{"formula": "Ca4GeSe5", "sg": "I4", "case": "neutral point defect H_i, vs. pure elements, 30 atoms/cell", "xc": "DFT-PBEsol", "E_form [eV]": 1.14}
{"formula": "Ti4Co3Pd", "sg": "R-3m", "case": "neutral point defect Vac_Pd, vs. pure elements, 32 atoms/cell", "xc": "DFT-PBEsol", "E_form [eV]": 1.31}
{"formula": "Ti2Rh9Cu", "sg": "P4/mmm", "case": "neutral Rh vacancy (site 1 of 4), 48-atom cell, from the pure elements", "xc": "SG4", "remark": "doubtful: it includes the strain energy of another functional's geometry", "E_form [eV]": 2.34}
{"formula": "Tl2MnSnTe4", "sg": "I-42m", "case": "neutral Sn vacancy, 32-atom cell, from the pure elements", "xc": "SevenNet-l3i5 (machine-learned potential)", "remark": "not the ground state", "E_form [eV]": 1.94}
{"formula": "Ba3SeO6", "sg": "R-3", "case": "neutral O vacancy, 30-atom cell, from the pure elements", "xc": "DFT-PBEsol", "E_form [eV]": 2.82}
{"formula": "Ga3Al5N7As", "sg": "Cm", "case": "neutral point defect Vac_Ga (site 1 of 3), vs. pure elements, 32 atoms/cell", "xc": "mBEEF", "remark": "doubtful: it includes the strain energy of another functional's geometry", "E_form [eV]": 1.64}
{"formula": "Nb2MoSi2", "sg": "P4/mbm", "case": "neutral point defect C_i, vs. pure elements, 30 atoms/cell", "xc": "MS0", "remark": "doubtful: it includes the strain energy of another functional's geometry", "E_form [eV]": 1.02}
{"formula": "Ca2Pd3AuAs4", "sg": "P-4m2", "case": "neutral point defect Vac_As (site 3 of 3), vs. pure elements, 40 atoms/cell", "xc": "r²SCAN+SOC", "remark": "doubtful: it includes the strain energy of another functional's geometry", "E_form [eV]": 2.04}
{"formula": "Sr2In2Al", "sg": "C2/m", "case": "neutral point defect Sr_i, vs. pure elements, 30 atoms/cell", "xc": "r²SCAN+SOC", "remark": "doubtful: it includes the strain energy of another functional's geometry", "E_form [eV]": 1.43}
{"formula": "Si8Ge5Sn3", "sg": "P3m1", "case": "neutral point defect Si_Ge (site 5 of 5), vs. pure elements, 64 atoms/cell", "xc": "rev-vdW-DF2", "remark": "doubtful: it includes the strain energy of another functional's geometry", "E_form [eV]": 0.02}
{"formula": "Ca6As3O2", "sg": "I4/mmm", "case": "neutral point defect Vac_As (8-fold site), vs. pure elements, 33 atoms/cell", "xc": "DFT-r2SCAN", "E_form [eV]": 1.27}
{"formula": "K2B2S7", "sg": "P-1", "case": "neutral point defect Vac_S (site 3 of 4), vs. pure elements, 44 atoms/cell", "xc": "DFT-HSE06", "remark": "doubtful: it includes the strain energy of another functional's geometry", "E_form [eV]": 0.60}
{"formula": "YSc2AlC", "sg": "P4/mmm", "case": "neutral point defect Y_Al, vs. pure elements, 30 atoms/cell", "xc": "PET-OMAD-S (machine-learned potential)", "E_form [eV]": 2.62}
{"formula": "Mn4Co5Ni", "sg": "P4/mmm", "case": "neutral point defect Vac_Ni, vs. pure elements, 40 atoms/cell", "xc": "DFT-PBEsol", "E_form [eV]": 1.20}
{"formula": "Ca2Ni3ZnSi4", "sg": "P-4m2", "case": "neutral point defect Vac_Si (site 1 of 3), vs. pure elements, 30 atoms/cell", "xc": "DFT-HSE06", "remark": "doubtful: it includes the strain energy of another functional's geometry", "E_form [eV]": 2.00}
{"formula": "HfZrTi4N6", "sg": "P3m1", "case": "neutral point defect Vac_Ti (site 3 of 4), vs. pure elements, 48 atoms/cell", "xc": "PET-OMAD-S (machine-learned potential)", "E_form [eV]": 3.64}
{"formula": "InAuNiSn", "sg": "P3m1", "case": "neutral point defect Vac_Ni (next to 2 Au and 6 Sn), vs. pure elements, 36 atoms/cell", "xc": "MACE-MPA-0 (machine-learned potential)", "E_form [eV]": 0.68}
{"formula": "Zr6CoSn2", "sg": "P-62m", "case": "neutral point defect Co_Sn, vs. pure elements, 27 atoms/cell", "xc": "DFT-PBEsol", "E_form [eV]": 1.85}
{"formula": "Pt3Ag3Te8", "sg": "R-3m", "case": "neutral Te-on-Ag antisite (6-fold site), 28-atom cell, from the pure elements", "xc": "SevenNet-0 (machine-learned potential)", "E_form [eV]": 0.04}
{"formula": "Ta2SiGe", "sg": "Pmm2", "case": "neutral point defect Vac_Si, vs. pure elements, 32 atoms/cell", "xc": "MACE-MPA-0 (machine-learned potential)", "remark": "doubtful: it relaxed to a cell whose proportions differ from the given one's by over 8%", "E_form [eV]": 1.23}
{"formula": "FeAlF6", "sg": "P-31c", "case": "neutral point defect Al_i, vs. pure elements, 48 atoms/cell", "xc": "DFT-HSE06", "remark": "doubtful: it includes the strain energy of another functional's geometry", "E_form [eV]": -3.63}
{"formula": "Al6PAs3Sb2", "sg": "P3m1", "case": "neutral point defect Vac_P, vs. pure elements, 48 atoms/cell", "xc": "MACE-MPA-0 (machine-learned potential)", "E_form [eV]": 2.90}
{"formula": "Ni2Si3", "sg": "P63/mmc", "case": "neutral Si vacancy (6-fold site), 40-atom cell, Si-rich", "xc": "BLYP", "remark": "doubtful: it includes the strain energy of another functional's geometry", "E_form [eV]": 1.18}
{"formula": "Ti6WIr5", "sg": "Cmmm", "case": "neutral point defect Vac_Ir (site 2 of 3), vs. pure elements, 36 atoms/cell", "xc": "DFT-HSE06", "remark": "doubtful: it includes the strain energy of another functional's geometry", "E_form [eV]": 2.41}